compound	space group	system	functional	remark	change in volume [%]
Ba2BiNbO6	P4/mmm	at 4 GPa	PBE	-	-3.098
LaAgOS	P3m1	at 1 GPa	PBEsol	-	-1.146
C2GeSi2	R3m	at 4.5 gigapascals	rev-vdW-DF2	-	-5.176
AuPd4Zn2Zr	R-3m	at 2.5 gigapascals	PBE	-	-1.725
Sb2Te3 (diantimony tritelluride)	R-3m	at 2 gigapascals	PBE+D3(BJ)	-	-4.107
chalcopyrite copper indium selenide	-	at 4 gigapascals	PBEsol	-	-5.399
CGeSnV	R3m	at 2 gigapascals	rev-vdW-DF2	-	-2.983
AsIZn2	P-6m2	at 1 gigapascals	PBEsol	-	-1.754
Ba2O6RuTi	P4/mmm	at 4 gigapascals	PBE	-	-2.300
Sr2IrO4 (distrontium iridium tetroxide)	I4/mmm	at 1.5 gigapascals	PBE	-	-1.078
NbO5W	I4mm	at 4 gigapascals	PBE	-	-2.925
MnTe (manganese monotelluride)	P63/mmc	at 4 gigapascals	PBEsol	-	-9.426
L10 MnNi	-	at 3 gigapascals	PBE	doubtful: the run may have ended in a false, metastable or unconverged electronic or spin state	-2.002
Al2In2O3S3	R3	at 15 gigapascals	PBE	-	-11.77
ordered Mg0.5Cd0.5SnO3	R3	at 8 gigapascals	PBE	-	-5.399
InGaSSe	P-6m2	at 6 GPa	PBE+D3(BJ)	-	-11.96